DFT results

| formula | symmetry | system | functional | remark | result |
|---|---|---|---|---|---|
| gaseous Ti(CH3CH(CH3)O)4 | - | 10 Pa in 100 Pa of N2 | unimolecular rate theory on ωB97M-V//PBE0-D3(BJ) | this method missed its lab check on main-group rates | log₁₀ of the overall single-step unimolecular decomposition rate (s⁻¹) at 100 °C -12.9; log₁₀ of the overall single-step unimolecular decomposition rate (s⁻¹) at 200 °C -7.2; log₁₀ of the overall single-step unimolecular decomposition rate (s⁻¹) at 300 °C -3.5; log₁₀ of the overall single-step unimolecular decomposition rate (s⁻¹) at 400 °C -0.9; T(k_tot = 0.01 s⁻¹) for one-step unimolecular decomposition 355 °C |
| HfO2 (polar orthorhombic Pca2₁) doped with Al on 6.25% of the cation sublattice and charge-balanced by vacancies on 1.56% of O sites | - | clamped to the polar phase's (111) plane at 0% biaxial strain, in its own lowest orientation, one quasi-random Hf30Al2O63 cell | DFT (r2SCAN) | not checked against measurements | calculated energy gap (counting any defect levels) 4.3 eV |
| a single Cu adatom on Ge(100)-(2×1), with one H on each dimer atom | - | - | r2SCAN+rVV10 | this method missed its lab check on metal adatoms; may depend on the cell and k-mesh; one such structure, met by chance | adsorption energy vs. the gas-phase atom in the incorporated or restructured geometry -1.966 eV |
| tetragonal Hf0.5Zr0.5O2 (P42/nmc) with cation sites 3.12% occupied by Mg and O sites 1.56% vacant for compensation and 3.12% vacant uncompensated | - | stress-free, one quasi-random Zr16Hf15MgO61 cell | r2SCAN+rVV10 | the tetragonal cell is distorted, and is tetragonal only on average | mass density ρ 8.034 g/cc |
| bare Mo(110) | - | reaction Zr(NMe2)4 → Zr(NMe2)3* + NMe2* (Zr(NMe2)4 = tetrakis(dimethylamido)zirconium), 1.12 nm² cell | RPBE//r2SCAN+rVV10 | r2SCAN+rVV10 missed its lab check on barriers; a higher saddle may lie on the way; crowded by its periodic images | activation barrier from the adsorbed state 0.51 eV |
| amorphous Al2O3 surface bearing 7.2 OH groups per nm² | - | reaction O-H* + MoO2Cl2 → O-MoO2Cl* + HCl at a full inhibitor layer of tris(dimethylamino)(methyl)silane (bound by SiMe(NMe2)3 + H* → SiC5H15N2* + C2H7N; 1.8 per nm²), 1.11 nm² cell, gas at 10 Pa | transition-state theory on rev-vdW-DF2//r2SCAN+rVV10 | not checked against measurements; one patch of a glass that a learned potential made; other bonds change too; the slab has a lower form; with estimated vibrations | common logarithm of the net per-site reaction rate in s⁻¹ at 250 °C, competition from other reactions ignored -2.3; common logarithm of the net per-site reaction rate in s⁻¹ at 400 °C, competition from other reactions ignored -2.0; common logarithm of the net per-site reaction rate in s⁻¹ at 550 °C, competition from other reactions ignored -1.8 |
| the 180° domain wall on (10-10) in wurtzite Ga0.833Y0.167N | - | the zigzag inversion boundary IDB*, one random arrangement of 216 sites | r2SCAN+rVV10 | - | monodomain lattice parameter a 3.285 Å; single-domain lattice parameter c 5.251 Å |
| Cr adatom on free-standing 1L 1H-MoS2 with a V_Mo + 3V_S defect complex of adjacent sites, cut from the upper face | - | where it lands from above | r2SCAN+rVV10 | this method missed its lab check | out-of-plane position relative to the sheet centre plane 0.05 Å |
| reaction Ru(hfac)2(CO)2* + O* → Ru(CF3C(O)CC(CF3)O)(hfac)(CO)2* + OH* on Ru(0001) | - | hfac: hexafluoroacetylacetonate | harmonic transition-state theory on r2SCAN+rVV10//rev-vdW-DF2 | the same calculation in rev-vdW-DF2 missed its lab check on barriers | log10 of the site-normalized forward rate constant in s⁻¹ at unit coverages, 200 °C -13.5; log10 of the site-normalized forward rate constant in s⁻¹ at unit coverages, 300 °C -8.7; log10 of the site-normalized forward rate constant in s⁻¹ at unit coverages, 400 °C -5.3; log10 of the reverse rate coefficient in s⁻¹ per surface site at 300 °C, for unit coverages of the reacting species -12.5 |
| monoclinic ZrO2 | - | Cl-for-O substitution paired with an O interstitial, in its lowest form at each charge | DD-r2SCAN | not checked against measurements | relaxation volume ΔV_rel of the -1 charge state, Fermi energy at the valence band edge 8.7 Å3; relaxation volume in charge state -1 with the Fermi level at the conduction band minimum 8.4 Å3; strain derivative of the defect formation energy, dE_f/dε, for biaxial tension in the (001) plane, q = -1, EF at the VBM -114 meV/%; dE_f/dε (uniaxial stress ∥ [100], tensile ε > 0, q = -1, EF = E_VBM) -32 meV/% |
| reaction CH3C* → CH3* + C* on Si-terminated hexagonal MoSi2(10-11) | - | - | RPBE//rev-vdW-DF2 | not checked against measurements | ΔE of reaction with adsorbates at infinite separation -0.09 eV |
| gaseous GaCl3(AsH3) | - | name: (arsine)trichlorogallium | PBE0-D3(BJ)//ωB97X-D3(BJ) | not checked against measurements; DFT may falsely share the charge between the ion's pieces | adiabatic IE to a weakly bound cationic complex of fragments 9.55 eV |
| low-density non-crystalline InGaZnO4 (mass density 5.24 g/cm³) | - | Zn atom (bonded to 4 O; to 5 O without the defect; 2.60 Å from the defect) at interstitial H (charge -1; as a hydroxyl; nearest metals In at 2.6 Å, Zn at 2.6 Å, Ga at 3.0 Å, Ga at 3.0 Å and Ga at 3.1 Å) | LAK on r2SCAN geometries | such values missed their lab check; a learned potential made the glass; metals trap two of the electrons, and in HSE06 such forms are almost never as stable as charge +1 | QCC C_Q for Zn-67 11.1 MHz |
| (0001) surface of β-Si3N4 bearing 6.0 NH2 and 6.0 NH per square nanometer | - | band of the N-H stretch of weakly hydrogen-bonded NH bonded to two Si (one mode per cell) at the reacting site after the step N-H* + MoF6 → N-MoF5* + HF, 1.5 nm² cell | rev-vdW-DF2 | such values missed their lab check in r2SCAN+rVV10; the product may have lower forms | harmonic normal-mode frequency 3353 cm-1 |
| clean (100) face of silicon with p(2×2)-ordered buckled dimers | - | band of the antisymmetric Si-C stretch of CH3 bonded to Si (mixed with the rock of CH3 bonded to Si; one mode per cell) at the reacting site after the step SiMe3(NMe2) → SiMe3* + NMe2*, 1.2 nm² cell | DFT (PBEsol) | not checked against measurements; the product may have lower forms | IR intensity per cell with the field normal to the surface 0.0 km/mol |
| N2 on NH-precovered Ir(111) (7.8 NH/nm²) | - | 1.03 nm² cell | rev-vdW-DF2 | this method missed its lab check on clean surfaces; the layer rearranges into a higher form than its reference, and a lower one may exist | E_ads (negative if bound) -0.44 eV; E_ads − E_ads(clean surface), positive if weaker 0.18 eV |
| Al(Me-amd)I2(ads) → AlI2(ads) + Me-amd(ads) on Al3Sc(111) (Al/Sc-terminated) | - | Me-amd: N,N'-dimethylacetamidinate | rev-vdW-DF2 | this method missed its lab check; an adsorbate has partly split; DFT didn't follow the whole path | ETS − EIS, with the adsorbed reactant as initial state 0.86 eV |
| Al0.25Ga0.75As coherently grown on (001)-oriented GaAs | - | As atom (bonded to 4 Ga at 2.45 to 2.46 Å; 0.7 Å into the GaAs from the interface) in a stack | HSE06 ΔSCF | atoms' shifts narrowly missed their lab check; one small model of the interface; the alloy is an ordered stand-in | As 3d BE shift (reference: mean peak position inside the GaAs) 0.01 eV |
| Ruddlesden–Popper (RP) compound Sr4Ti3O10 | - | stress-free, space group Cmce, the ideal Ruddlesden-Popper cell's axes a ≤ b | DFT (LDA) | the same calculation in r2SCAN+rVV10 missed its lab check; the soft mode is very sensitive to the pseudopotentials | frequency of the soft mode polarized along a 73 cm-1; soft phonon frequency for polarization along b 73 cm-1; soft phonon frequency for polarization along c 187 cm-1; soft-mode fraction of the ionic dielectric constant along a 0.21; ratio of the soft-mode dielectric strength to the ionic permittivity along b 0.21; proportion of the ionic dielectric response along c arising from the soft phonon 0.30 |
| antipolar orthorhombic (Pbca) Hf0.5Zr0.5O2 with La on 3.12% of the cation sites, Al on 3.12% of the cation sites and compensating vacancies on 1.56% of the O sites | - | stress-free, one quasi-random Hf15Zr15LaAlO63 cell | r2SCAN+rVV10 | - | average Bader charge of La 2.13 e; average Bader charge of Hf 2.72 e; average Bader charge of Zr 2.69 e; average Bader charge of Al 2.59 e; average Bader charge of O -1.36 e |
| Al1 As1 | F-43m | APB on (110), after sliding sideways from the ideal structure, with 2×10²⁰ free holes per cm³ | DFT (r2SCAN) | not checked against measurements | fault energy per unit area 934 mJ/m² |
| amorphous indium gallium zinc oxide with an atomic ratio of In:Ga:Zn = 2:1:3 | - | Zn atom (bonded to 4 O; 3.66 Å from the defect) at an O vacancy (charge +2; the missing O was bonded to 2 In, 1 Ga and 1 Zn; nearest metals In at 2.2 Å, Ga at 2.3 Å, In at 2.3 Å, Zn at 2.9 Å and Zn at 3.4 Å) | DFT (r2SCAN) | not checked against measurements; a learned potential made the glass; includes a lasting rearrangement of the glass; without the cell's charged background, about 0.2 eV higher per unit of positive charge; with the core hole its sign may differ | initial-state Zn 1s core-level binding energy shift relative to the Zn average in the defect-free film 0.10 eV; defect-induced initial-state shift in the Zn 1s binding energy of the same atom 0.05 eV |
| amorphous indium gallium zinc oxide with an atomic ratio of In:Ga:Zn = 10:1:1 | - | In atom (bonded to 6 O at 2.12 to 2.31 Å), defect-free, quenched sample 2 | r2SCAN with semicore states | such values missed their lab check, which had only other elements; a learned potential made the glass | ¹¹⁵In NQCC (C_Q) 176 MHz |
| amorphous Ta2O5 surface bearing 4.7 OH groups per nm² | - | reaction O-H* + Hf(MeCp)2Me(OMe) → O-Hf(MeCp)2(OMe)* + CH4 (Hf(MeCp)2Me(OMe) = methoxo(methyl)bis(methylcyclopentadienyl)hafnium), 1.27 nm² cell, gas at 10 Pa | transition-state theory on ωB97M-V//r2SCAN+rVV10 | r2SCAN+rVV10 missed its lab check on sticking probabilities; one patch of a glass that a learned potential made; the slab has a lower form | base-10 logarithm of the reverse rate coefficient in s⁻¹ at 250 °C -8.1; decadic logarithm of the reaction probability per incident molecule at 250 °C 0.0 |